Compound & Case & Method & Remark & Thermochemical onset at 0 K [eV] \\
\hline
gas-phase dissociative ionization e⁻ + AlMe2(SiMe3) → AlMe2 + SiMe3⁺ + 2 e⁻ & - & CCSD(T)//ωB97X-D3(BJ) & not checked against measurements & 9.25 \\
gas-phase dissociative ionization e⁻ + i-C4H10 → tBu + H⁺ + 2 e⁻ & parent molecule: isobutane & ωB97M-V//ωB97X-D3(BJ) & - & 17.50 \\
the gas-phase ion-pair formation e⁻ + TaOCl → TaCl⁺ + O⁻ + e⁻ & - & PBE0-D3(BJ)//ωB97X-D3(BJ) & not checked against measurements; a ground state's spin is unsure; lacks the spin-orbit correction & 13.77 \\
gas-phase dissociative ionization e⁻ + Mg(tBu)Cl → MgCl⁺ + tBu + 2 e⁻ & - & r²SCAN-D4//ωB97X-D3(BJ) & not checked against measurements & 9.47 \\
dissociative electron ionisation of an isolated TeO$_2$Br$_2$ molecule giving neutral TeO$_2$Br, Br⁺ and 2 outgoing electrons & - & r²SCAN-D4//ωB97X-D3(BJ) & not checked against measurements & 13.46 \\
the gas-phase dissociative electron attachment e⁻ + RuF5 → RuF4 + F⁻ & - & CCSD(T)//ωB97X-D3(BJ) & not checked against measurements; some of this molecule's thresholds have a large triples correction & -0.87 \\
gas-phase dissociative electron attachment e⁻ + MoO2Cl(OMe) → MoO2(OMe) + Cl⁻ & - & PBE0-D3(BJ)//ωB97X-D3(BJ) & not checked against measurements & 0.77 \\
the gas-phase dissociative electron attachment e⁻ + MgHEt → MgEt⁻ + H & - & PBE0-D3(BJ)//ωB97X-D3(BJ) & not checked against measurements & 1.92 \\
gas-phase electron–SnH$_2$(NH$_2$) collision process yielding the SnH(NH$_2$)⁺ fragment ion, a neutral H atom and 2 free electrons & - & ωB97M-V//ωB97X-D3(BJ) & not checked against measurements & 9.98 \\
gas-phase dissociative ionization e⁻ + W(vinyl)Cl5 → W(vinyl)Cl4⁺ + Cl + 2 e⁻ & - & r²SCAN-D4//ωB97X-D3(BJ) & not checked against measurements & 10.07 \\
gas-phase dissociative electron attachment e⁻ + Ga(NHMe)3 → Ga(NHMe)2⁻ + NHMe & - & B2GP-PLYP-D3(BJ)//ωB97X-D3(BJ) & not checked against measurements & 2.03 \\
dissociative electron ionisation of an isolated CH$_2$BrI molecule giving neutral CH$_2$Br, I⁺ and 2 outgoing electrons & - & CCSD(T)//ωB97X-D3(BJ) & - & 12.36 \\
dissociative electron attachment to gas-phase CoS$_2$ yielding CoS⁻ + S & - & r²SCAN-D4//ωB97X-D3(BJ) & not checked against measurements; a ground state's spin is unsure & 1.21 \\
gas-phase dissociative ionization e⁻ + Ru(CO)4(PMe3) → Ru(CO)3(PMe3)⁺ + CO + 2 e⁻ & - & PBE0-D3(BJ)//ωB97X-D3(BJ) & not checked against measurements & 8.10 \\
dissociative attachment (e + Ga(OSiH$_3$) → SiH$_3$O⁻ + Ga, gas phase) & - & B2GP-PLYP-D3(BJ)//ωB97X-D3(BJ) & not checked against measurements & 1.95 \\
dissociative electron ionisation of an isolated MnOBr$_2$ molecule giving neutral MnBr$_2$, O⁺ and 2 outgoing electrons & - & PBE0-D3(BJ)//ωB97X-D3(BJ) & not checked against measurements; the double hybrid and the other functionals disagree & 16.12 \\